First-principles data

compound & space group & case & lab value & theory & remark & result \\
\hline
Li$_2$MgCdN$_2$ & R3m & keeping the Li$_2$MgZnN$_2$ lattice & - & HSE06 & - & electron effective mass 0.25 m_e \\
Li$_2$ThBi$_2$ & P-3m1 & at 2 GPa & - & LDA+SOC & - & volume 25.5 Å³/atom \\
Fe$_3$As & Pm-3n & - & - & optB88-vdW & - & Poisson's ratio (Hill average) 0.320; longitudinal speed of sound in a polycrystal 5.454 km/s; transverse speed of sound in a polycrystal 2.807 km/s; elastic Debye temperature 405.9 K \\
Cr$_3$WTi$_2$C$_6$ & C2/m & -4.5% axial strain in the [010] direction & - & PBEsol & - & density of states within about 0.4 eV of the Fermi level 0.642 states/eV per atom; spin polarisation near the Fermi level 24.48 %; largest spin moment on one atom 0.812 μB; energy relative to the unstrained cell 28.98 meV/atom; uniaxial stress, positive in tension -22.91 GPa \\
tetragonal CHN & I4mm & at 2 GPa & - & rVV10 & - & theoretical smallest direct gap 5.888 eV \\
RhCo3Ni2Pt6 & I4/mmm & - & - & MACE-MPA-0 (machine-learned potential) & - & bulk modulus 237 GPa \\
BaSbTe2F & P4/mmm & - & - & PET-MAD-S 1.6 (machine-learned potential) & - & volume 31.4 Å³/atom \\
CoPt$_2$Cu$_3$ & Pmmm & +1.5% isotropic strain within the (001) plane & - & PBEsol & doubtful & magnetocrystalline anisotropy (positive for an easy axis) 0.040 meV/atom \\
AuCuBr$_6$ & R-3 & - & - & PBEsol & - & formation energy -0.24 eV/atom \\
Cu$_2$NiSn & P4/mmm & -1.5% axial strain in the [110] direction & - & HSE06 & - & density of states within about 0.2 eV of the Fermi level 0.296 states/eV per atom; mean Fermi velocity 10.20 10⁵ m/s; energy relative to the unstrained cell 1.589 meV/atom; uniaxial stress, positive in tension -2.939 GPa \\
Hf3TaN & Pm-3m & - & - & PET-OMat-S (machine-learned potential) & - & longitudinal speed of sound in a polycrystal 4.600 km/s; transverse speed of sound in a polycrystal 2.612 km/s; elastic Debye temperature 332.4 K \\
YTaN$_2$O & C2/m & - & - & LDA & doubtful: it includes the strain energy of another functional's geometry & formation energy -2.27 eV/atom \\
Ba$_2$UMgS$_6$ & Fm-3m & - & - & r2SCAN & - & theoretical smallest direct gap 0.717 eV \\
MnSnCl6 & P312 & - & - & PBEsol & not the ground state & volume 22.8 Å³/atom \\
BaCaIr$_3$Rh & R-3m & - & - & PET-MAD-S 1.6 (machine-learned potential) & - & lowest optical phonon at the zone centre (negative if imaginary) 21.93 cm⁻¹ \\
RbK2Cu3Sb2 & R-3m & - & - & PBEsol & doubtful & mean electronic relative permittivity 8.725; long-wavelength refractive index (mean over directions) 2.954 \\
MgGeAl$_2$In$_2$S$_8$ & Cm & - & - & HSE06 & - & theoretical smallest direct gap 2.017 eV \\
D022 vanadium trialuminide & - & under +2.4% shear between [100] and [001] & - & HSEsol & - & theoretical band gap 0.00 eV \\
Ca$_2$SnGeO$_6$ & I4/m & keeping the Ca$_2$TiGeO$_6$ lattice & - & evGW@r2SCAN & - & theoretical smallest direct gap 6.055 eV; median energy of the optical transitions 13.27 eV \\
HfNb$_6$C$_2$N$_5$ & Imm2 & - & - & r2SCAN & - & density of states within about 0.4 eV of the Fermi level 0.403 states/eV per atom \\
LaAg$_2$Ga$_2$ & I4/mmm & keeping the LaAg$_2$Si$_2$ lattice & - & r2SCAN & - & density of states within about 0.2 eV of the Fermi level 0.562 states/eV per atom \\
rhombohedral cadmium metastannate & - & +2% axial strain in the [11-20] direction & unstrained CdSnO3 (ilmenite, R-3): band gap = 3.07 eV & DD-RSH-CAM & - & theoretical smallest direct gap 3.988 eV \\
SrRhO$_6$Br & P312 & keeping the SrRhO$_6$I lattice & - & CAM-B3LYP & - & theoretical smallest direct gap 5.812 eV \\
zinc tetracyanoborate & P-3m1 & - & - & HSE06+D3(BJ) & - & theoretical smallest direct gap 7.412 eV \\